{"formula": "carbon at the coincidence-lattice interface between the (111) face of Rh and the (0001) face of Ti", "case": "one solute atom per 1.00 nm², matched at 16:13 surface cells, rotated by 13.9°, Ti strained by 1.6% and 1.6%", "xc": "RPBE", "remark": "the same calculation in r2SCAN missed its lab check; an idealized interface, with no sites tried inside the Ti; a lower structure may exist; the conductor would break within itself first", "effect of solute on work of separation, per solute atom, Rice-Wang (positive = cohesion-enhancing, negative = embrittling), Rh-side fracture surface carrying the solute [eV]": -0.15}
{"formula": "amorphous InGaZnO4 of low density (4.75 g/cm³)", "case": "Zn atom (bonded to 4 O at 1.89 to 2.32 Å), defect-free, quenched sample 3", "xc": "r2SCAN", "remark": "such values missed their lab check; a learned potential made the glass", "electric quadrupole interaction constant C_Q(⁶⁷Zn) [MHz]": 37.6, "electric field gradient asymmetry parameter": 0.72}
{"formula": "wurtzite-structure GaN with 33.3% of its cation sites occupied by Sc", "case": "(0001) film at -3% biaxial strain, one quasi-random Ga32Sc16N48 cell", "xc": "r2SCAN", "remark": "not checked against measurements", "ε11^S (static, ⊥ c)": 10.27, "c-axis static dielectric constant, strain-clamped": 11.79}
{"formula": "bare Mo(110) slab", "case": "reaction Mo(PhEt)2 → Mo(PhEt)* + PhEt* (Mo(PhEt)2 = bis(ethylbenzene)molybdenum) at a full inhibitor layer of bis(dimethylamino)dimethylsilane (bound by SiMe2(NMe2)2 → SiC6H17N2* + ½ H2; 2.0 per nm²), 1.54 nm² cell, gas at 10 Pa", "xc": "transition-state theory on rev-vdW-DF2//r2SCAN+rVV10", "remark": "not checked against measurements; a higher saddle may lie on the way; from a constrained structure, not a true saddle; the inhibitors move aside, over an unknown barrier; with estimated vibrations", "log10 of the rate constant from the adsorbed state in s⁻¹ at 250 °C": -22.6}
{"formula": "Al(111) + 0.9 H nm⁻² (terrace)", "case": "etch step *Al + *H → AlH(g) (the Al is an adatom, and takes H from the terrace), 1.10 nm² cell", "xc": "r2SCAN+rVV10", "remark": "the saddle may be that of another motion", "aluminum-hydrogen distance in the transition-state geometry, for the bond that forms [Å]": 3.59, "Al–H separation at the saddle point (shortest of 3 bonds broken in the reaction) [Å]": 1.66, "Al–H separation at the saddle point (longest of 3 bonds broken in the reaction) [Å]": 2.86, "lower bound on the magnitude of the transition-state imaginary frequency [1/cm]": 393}
{"formula": "CH2CH2CH2CH2CHCH ring adsorbed on Co(0001)", "xc": "rev-vdW-DF2", "ΔE_ZPE upon adsorption [eV]": -0.07, "q_ads (Bader) [e]": -0.37, "ΔΦ (after minus before adsorption) at one adsorbate per 0.85 nm² [eV]": -1.12, "highest adsorbate normal-mode frequency (harmonic approximation) [1/cm]": 2973}
{"formula": "amorphous In-Ga-Zn oxide (In:Ga:Zn = 2:1:2)", "case": "O atom (bonded to 3 In at 2.09 to 2.24 Å), defect-free, quenched sample 3", "xc": "r2SCAN", "remark": "such values missed their lab check; a learned potential made the glass; the sign means little, as η is near 1", "C_Q(¹⁷O) [MHz]": 3.95, "electric field gradient asymmetry parameter": 0.98}
{"formula": "CH3CH(CH)NCHCNC(CH2)CH2/Ni(111)", "xc": "r2SCAN+rVV10//rev-vdW-DF2", "remark": "the same calculation in rev-vdW-DF2 missed its lab check; its magnetic state may differ from rev-vdW-DF2's", "formation energy (gas-phase references: CH4, NH3, H2) [eV]": 9.29}
{"formula": "atomic O adsorbed on Ru(0001) precovered with 1.3 (Cp) per nm²", "case": "1.59 nm² cell", "xc": "rev-vdW-DF2", "nearest surface Ru distance from adsorbate O [Å]": 2.00}
{"formula": "reaction Co(iPr-dad)* → Co* + iPr-dad* on Al/Co-terminated CoAl(110)", "case": "iPr-dad: 1,4-diisopropyl-1,4-diazabutadiene", "xc": "harmonic transition-state theory on rev-vdW-DF2", "remark": "this method missed its lab check on barriers; the program warned about an electronic state; DFT didn't follow the whole path", "log10 kf(200 °C) in s⁻¹": 2.7, "log10 kf(300 °C) in s⁻¹": 4.5, "log10 kf(400 °C) in s⁻¹": 5.8, "log10 of the reverse rate constant in s⁻¹ at 300 °C, per site at unit coverages": 0.4}
{"formula": "gas-phase reaction YCp3(NMe3) → YCp3 + NMe3", "xc": "a collision-limit estimate on r2SCAN-D4//PBE0-D3(BJ)", "remark": "not checked against measurements; at the collision or kT/h limit", "common logarithm of an upper bound on the high-pressure-limit rate constant in s⁻¹ at 300 °C": 13.1}
{"formula": "Ca3Cu2Al7", "sg": "R-3m", "case": "r2SCAN structure", "xc": "PBEsol + Boltzmann transport with a constant mean free path", "remark": "the same calculation in r2SCAN missed its lab check", "normal Hall coefficient at 295 K (low field along a, negative for n-type conduction) [×10⁻¹⁰ m³/C]": 1.19, "low-field ordinary Hall coefficient RH at 295 K for B ∥ c [×10⁻¹⁰ m³/C]": 1.69, "ordinary Hall coefficient R0 in the weak-field limit at 295 K, averaged over directions (negative for electron-like carriers) [×10⁻¹⁰ m³/C]": 1.36}
{"formula": "gas-phase dissociation Mo(allyl)(CO) → Mo(CO) + allyl", "xc": "B2GP-PLYP-D3(BJ)//ωB97X-D3(BJ)", "remark": "not checked against measurements; a ground state's spin is unsure; spin-contaminated", "BDE at 0 K [eV]": 3.36}
{"formula": "gaseous SnH(NH2)3⁺", "case": "doublet, cation of: triamidohydridotin", "xc": "ωB97X-D3(BJ)", "Sn–H distance (center to ligand) [Å]": 1.676, "shortest central atom–ligand distance d(Sn–N) [Å]": 1.962, "longest center-to-ligand Sn–N distance [Å]": 2.247, "min ∠H-Sn-N [°]": 99, "widest angle at tin between Sn–H and Sn–N bonds [°]": 121, "smallest angle between two Sn–N bonds at the same Sn atom [°]": 94}
{"formula": "(2×2) phase of fcc-site O on Ir(111) at 1/4 ML coverage", "case": "surface Ir atom (bonded to 9 Ir, and to O of the adsorbate; 1.2 Å below the adsorbate-free surface's top heavy atom) beside adsorbed atomic O, coverage 0.98 per nm²", "xc": "r2SCAN on r2SCAN+rVV10 geometries", "ground-state partial charge on Ir from Bader analysis [e]": 0.19, "Bader charge on Ir in the core-hole state, including the charge of the hole [e]": 0.03}
{"formula": "gas-phase dissociative ionization e⁻ + Ir(EtCp)(C2H4) → Ir(C2H4)⁺ + EtCp + 2 e⁻", "xc": "PBE0-D3(BJ)//ωB97X-D3(BJ)", "remark": "not checked against measurements", "thermodynamic energy threshold E_thr at 0 K [eV]": 11.45}